First-principles data

Q: What does r2SCAN+rVV10 give for the band of the O-H stretch of weakly hydrogen-bonded OH bonded to Si (the higher in wavenumber of 2 such; 2 modes per cell) at the reacting site before the step O-H* + Hf(NEt2)4 → O-Hf(NEt2)3* + HNEt2 on α-cristobalite SiO2(101) surface with 4.9 single silanol groups per nm² (in-plane cell area of 1.6 nm²) (remark: such values missed their lab check in r2SCAN+rVV10; rough for a hydrogen-bonded group)?
A: The Morse-corrected vibrational frequency is 3582 cm⁻¹.

Q: What does HSE06 on r2SCAN geometries give for a Zn atom (bonded to 4 O; 3.58 Å from the defect) at an O vacancy holding one H (charge -1; as H on metal; the missing O was bonded to 1 In, 1 Ga and 2 Zn; nearest metals Ga at 2.0 Å, Zn at 2.1 Å, Zn at 2.1 Å, In at 2.5 Å and Ga at 3.3 Å) in amorphous oxide with a metal composition of In:Ga:Zn = 3:1:2 (remark: such values missed their lab check; a learned potential made the glass; it may ionize in a larger cell; metals trap two of the electrons, and in HSE06 such forms are almost never as stable as charge +1)?
A: The ⁶⁷Zn quadrupole coupling C_Q (eQV_zz/h) is -21.6 MHz.

Q: What does HSE06 ΔSCF on r2SCAN+rVV10 geometries give for a C atom (bonded to H and 2 C; one of 5 alike) of intact adsorbed aniline on bare AlN(10-10) (coverage 1.08 per nm²) (remark: not checked against measurements)?
A: The core-level C 1s binding-energy shift relative to C bonded to H and 2 C in gaseous aniline, a mean over 5 such atoms is 0.44 eV.

Task: estimate the r2SCAN+rVV10 result for tetragonal SrTiO3(001), SrO-ended, hydroxylated and restructured, bearing OH bridged between two Sr as well as lattice OH, with 5.0 HCl nm⁻² adsorbed (surface area of 1.21 nm² per cell) (remark: a rebuilt layer, which a real surface needn't reach).
Answer: average Bader atomic charge before the modification, for lifted surface O bonded to 1 of the added H -1.33 e, post-modification mean Bader charge, lifted surface O bonded to 1 added H -1.22 e, O–Sr bond length before modification, averaged over the intact back bonds of raised surface O bonded to 1 added H 2.532 angstrom and mean d(O–Sr) of intact back bonds after modification (lifted surface O bearing 1 added H) 2.570 angstrom

Q: What does ωB97X-D3(BJ) give for the gas-phase protolysis Cu(dmap)2 + CH3OH → Cu(CH3O)(dmap) + Hdmap (Hdmap: 1-dimethylamino-2-propanol, dmap: 1-dimethylamino-2-propoxide)?
A: The new Cu–O bond length in the first product is 1.79 angstrom, the Mayer bond order of the first product's new copper–oxygen bond is 0.91, the Hirshfeld charge of Cu in the first product is 0.61 e, the r(H–O) for the bond formed in the second product is 0.97 angstrom and the Mayer bond order of the second product's new hydrogen–oxygen bond is 0.96.

Q: What does ωB97X-D3(BJ) give for the reactant complex of the gas-phase abstraction Cu(Me-amd) + OH → Cu(CH3NC(CH2)NCH3) + H2O (doublet; Me-amd: N,N'-dimethylacetamidinate)?
A: The interatomic distance R(C-H) for the bond cleaved during the reaction is 1.10 angstrom, the C-H MBO (bond broken on reaction) is 0.94, the O–H distance (bond formed in the reaction) is 5.95 angstrom and the Mayer bond order of the O–H bond formed in the reaction is 0.00.

Task: estimate the PBEsol on r2SCAN geometries result for interstitial O (1.4 Å outside the electrode's outer plane that the polarization points towards; nearest its centre are O at 0.0 Å, Ti at 2.2 Å and Ti at 2.2 Å) in a stack of orthorhombic Hf0.5Zr0.5O2 thin film between (111)-oriented TiN electrodes (remark: atoms' shifts narrowly missed their lab check; one small model of the interface; the stack's own moments are left out).
Answer: initial-state ΔBE(Ti 2p) due to the defect (avg. of 2 atoms, 2.2 Å from defect center) 0.25 eV, change in initial-state Zr 3d binding energy caused by the defect at one atom 2.2 Å from its centre 0.11 eV, change in initial-state Ti 2p binding energy caused by the defect at one atom 2.3 Å from its centre 0.26 eV, change in initial-state Zr 3d binding energy caused by the defect at one atom 2.3 Å from its centre 0.27 eV, defect-induced initial-state O 1s binding-energy shift averaged over 2 atoms 3.0 Å from the defect center (lower-valued of 2 site types at that distance) -0.08 eV and change in O 1s binding energy on introducing the defect (initial-state model, single atom, higher in value of 2 kinds of site 3.0 Å from the defect centre) -0.03 eV

Q: What does r2SCAN-D4//ωB97X-D3(BJ) give for the gas-phase ion-pair formation e⁻ + In(OH)(Me-amd)2 → In(OH)(Me-amd)⁺ + Me-amd⁻ + e⁻ (Me-amd: N,N'-dimethylacetamidinato) (remark: not checked against measurements)?
A: The thermodynamic threshold energy at 0 K is 7.70 eV.

Task: estimate the r2SCAN+rVV10 result for one NH3 molecule in x = 1.75 composition of a-SiOₓ modeled by Si40O70 (remark: not checked against measurements; the glass is a bond-switching model; in some cells a lower path may be missing).
Answer: median activation energy of permeability for 5 model cells (peak of the lowest-barrier path across the glass, gas-phase reference) 0.42 eV, zero-point-corrected permeation barrier (maximum along the most favorable pathway through the glass, referenced to the isolated gas-phase species, median of 5 simulation cells) 0.58 eV, median diffusion barrier over 5 cells (highest point on the lowest-barrier path through the glass, relative to the lowest-energy site) 1.11 eV and activation energy for diffusion with ZPE correction (peak of the most favourable route through the glass, measured from the lowest-energy site, median across 5 cells) 1.15 eV

Q: What does PBEsol give for the point defect Ni(i) in rutile tin dioxide (+2 charge state with 2 unpaired e⁻)?
A: The Ni–O distance to the 2 nearest O neighbors is 1.91 angstrom, the stretching force constant between nickel and each of its 2 nearest oxygen atoms is 10.5 eV/Å², the distance from Ni to each of its 3rd to 6th closest O neighbors is 2.14 angstrom, the Ni–O stretching force constant for the 3rd to 6th nearest O atoms is 1.7 eV/Å², the Ni–Sn distance to the 2 nearest Sn neighbors is 2.63 angstrom and the stretching force constant between nickel and each of its 2 nearest tin atoms is 5.4 eV/Å².

Task: estimate the optB88-vdW on rev-vdW-DF2 geometries result for an ordered monolayer of the carboxylic acid C13H10O2 (R-COOH → RCOO* + H*, R = biphenyl-4-yl, H* on a surface anion) on unpassivated (10-10) face of wurtzite ZnO (remark: this kind of calculation missed its lab check).
Answer: grafting density σ with minimum energy per molecule (σ = 2.39, 2.98 or 3.98) 2.98 molecules/nm²

Q: What does r²SCAN give for an In atom (bonded to 5 O; 3.33 Å from the defect) at an O vacancy (charge 0; the missing O was bonded to 2 In and 1 Zn; nearest metals Zn at 1.6 Å, In at 1.7 Å, In at 1.8 Å, In at 3.3 Å and Zn at 3.6 Å) in In-Zn-O in the amorphous phase (In:Zn at. ratio 1:2) (remark: such values missed their lab check, which had only other elements; a learned potential made the glass)?
A: The ¹¹⁵In quadrupolar coupling constant C_Q is 128 MHz and the η (EFG) is 0.49.